At the r²SCAN+rVV10 level, hexafluoroacetylacetone (enol) adsorbed on bare Si0.5Ge0.5(100), with buckled dimers (p(2×2)) (coverage 0.82 per nm², intact) (remark: one random arrangement of the alloy) shows a d_min(C_ads-Ge_surf) of 2.03 Å, a d_min(O_ads-Si_surf) of 1.70 Å, a largest adsorption-induced change in C-C bond length of 0.132 Å, a maximum adsorption-induced C–O bond length change of 0.119 Å and a maximum adsorption-induced O–H bond length change of -0.045 Å.
According to r²SCAN+rVV10, trifluoroacetylacetone (enol) adsorbed on bare Ge(100), with buckled dimers (p(2×2)) (coverage 0.78 per nm², intact) has a d_min(C_ads-Ge_surf) of 2.04 Å, a d_min(O_ads-Ge_surf) of 1.87 Å, a largest adsorption-induced change in C-C bond length of 0.128 Å, a maximum adsorption-induced C–O bond length change of 0.116 Å and a maximum adsorption-induced O–H bond length change of -0.063 Å.